{"compound": "ScHfRhZn (110)", "space_group": "P4mm, #99", "system": "film thickness 4.6 Å", "method": "HSE", "density of states within about 0.2 eV of the Fermi level [states/eV per atom]": 0.668}
{"compound": "La3Zn2 (101)", "space_group": "I4/mmm, #139", "system": "film thickness 7.3 Å", "method": "GGA-PBEsol", "remark": "doubtful: this method may have relaxed the cell to another structure than the given one", "density of states within about 0.2 eV of the Fermi level [states/eV per atom]": 1.331}